First-principles data

Y3BiO6 [Pm]; r2SCAN+rVV10; cell volume per atom: 14.2 A^3/atom
Li7O3 [R-3]; r²SCAN; ρ: 1.84 g/cm³; energy relative to competing phases: 63 meV per atom; crystal binding energy relative to isolated atoms: 3.68 eV/atom